First-principles data

NiSb(10-10) grown on Nb2AlC(0001) | r2SCAN+rVV10 | work of separation (WoS) 3.07 J/m^2 | shortest distance across the interface 2.55 Å | work function of NiSb minus that of Nb2AlC -0.0598 eV
ZnSiO3(100) grown on SrGeTeO6(11-20), fit 2 | r2SCAN+rVV10 | work of separation (WoS) 1.15 J/m^2 | shortest distance across the interface 1.95 Å | interface dipole (ID) -0.725 eV
Fm-3m CoSi2(110) on Pnma Ca3AsN(100) | r2SCAN+rVV10 (remark: this method failed a lab check: work of separation) | work of separation (WoS) 1.83 J/m^2
CaSe(100) grown on CaAgP(10-10) | r2SCAN+rVV10 | work of separation (WoS) 0.930 J/m^2 | shortest distance across the interface 2.78 Å | interface dipole (ID) -0.878 eV
LaPd3(100) grown on Te(10-10) | r2SCAN+rVV10 (remark: this method failed a lab check: work of separation) | work of separation (WoS) 2.05 J/m^2
CoF2(110) grown on Ag3PS4(100) | r2SCAN+rVV10 | work of separation (WoS) 0.706 J/m^2 | shortest distance across the interface 2.37 Å | interface dipole (ID) 0.839 eV
Nb3B2(110) grown on V6C5(0001) | r2SCAN+rVV10 | work of separation (WoS) 5.14 J/m^2 | shortest distance across the interface 2.09 Å | work function of Nb3B2 minus that of V6C5 -0.714 eV
V2MoO8(010) grown on TiO2(110) (P42/mnm) | r2SCAN+rVV10 | work of separation (WoS) 0.952 J/m^2 | shortest distance across the interface 1.78 Å | interface dipole (ID) 0.824 eV
Sb(0001) grown on hexagonal MoS2(0001) | r2SCAN+rVV10 (remark: this method failed a lab check: work of separation) | work of separation (WoS) 0.280 J/m^2
IrSi(011) grown on Ag3PSe4(110) | r2SCAN+rVV10 (remark: this method failed a lab check: work of separation) | work of separation (WoS) 1.14 J/m^2
Sr2SnS4(010) grown on Cu2O(110), fit 2 | r2SCAN+rVV10 | work of separation (WoS) 1.21 J/m^2 | shortest distance across the interface 2.10 Å | interface dipole (ID) -0.529 eV
BaI2(100) grown on SrO(100) | r2SCAN+rVV10 | work of separation (WoS) 0.202 J/m^2 | shortest distance across the interface 3.51 Å | interface dipole (ID) -0.0226 eV
I-42d MgGeP2(001) on F-43m GaAs(110), fit 2 | r2SCAN+rVV10 | work of separation (WoS) 1.24 J/m^2 | shortest distance across the interface 2.36 Å | interface dipole (ID) -0.0268 eV
Mo3Ge(100) grown on BaS(100) | r2SCAN+rVV10 (remark: this method failed a lab check: work of separation) | work of separation (WoS) 1.21 J/m^2
Ni3S2(10-11) grown on Mg3P2(110), fit 2 | r2SCAN+rVV10 (remark: this method failed a lab check: work of separation) | work of separation (WoS) 1.00 J/m^2
Co2Si(001) grown on Sr2SnS4(010) | r2SCAN+rVV10 (remark: this method failed a lab check: work of separation) | work of separation (WoS) 1.46 J/m^2
Os(0001) on ZrSiO4(101) (zircon structure) | r2SCAN+rVV10 (remark: this method failed a lab check: a work of adhesion's change between two substrates) | interfacial cleavage energy 1.14 J/m^2 | work of adhesion Wad (at most 2γ_metal) 1.14 J/m^2 | contact angle (CA) 133 degrees
Ga7Te10(01-12) grown on tetragonal BaTiO3(110) | r2SCAN+rVV10 | work of separation (WoS) 0.898 J/m^2 | shortest distance across the interface 1.83 Å | interface dipole (ID) 0.706 eV
Ag(110) grown on NbSe3(001) | r2SCAN+rVV10 | work of separation (WoS) 1.07 J/m^2 | shortest distance across the interface 2.57 Å | work function of Ag minus that of NbSe3 -1.10 eV
Cu(110) grown on Ta5Si3(110), fit 3 | r2SCAN+rVV10 | work of separation (WoS) 4.38 J/m^2 | shortest distance across the interface 2.25 Å | work function of Cu minus that of Ta5Si3 0.260 eV
Al(110) grown on Mn5Ge3(10-10) | r2SCAN+rVV10 | work of separation (WoS) 2.28 J/m^2 | shortest distance across the interface 2.55 Å | work function of Al minus that of Mn5Ge3 -0.512 eV
CaNb2O4(100) grown on CuGaSe2(101) | r2SCAN+rVV10 | work of separation (WoS) 0.992 J/m^2 | shortest distance across the interface 2.60 Å | interface dipole (ID) -0.769 eV
VN(100) grown on KI(110) | r2SCAN+rVV10 (remark: this method failed a lab check: work of separation) | work of separation (WoS) 0.346 J/m^2
Ag(111) grown on BaPdS2(010), fit 3 | r2SCAN+rVV10 (remark: this method failed a lab check: work of separation) | work of separation (WoS) 0.745 J/m^2